According to r²SCAN + Landauer transport, the Σ7 (321) twin boundary in B20 CoSi (remark: this method missed its lab check on pure metals' clean boundaries; sensitive to the cell, as the crystal has few channels; may not be converged) has a spin-up resistance-area product of 63.4 fΩ m² and a specific resistance for spin-down electrons of 80.2 fΩ m². At the LDA + Landauer transport level, the ruthenium-containing Σ = 5 (001) twist boundary in face-centred cubic Cu (substitutional at Cu site, 1.56 solute atoms/nm²) (remark: the same calculation in r2SCAN missed its lab check on pure metals' clean boundaries; what a magnetic solute adds depends strongly on the functional; the functionals differ on the solute's moment; may not be converged; its magnetic state is unsure) shows a spin-up resistance-area product of 0.685 fΩ m² and a specific resistance for spin-down electrons of 0.686 fΩ m².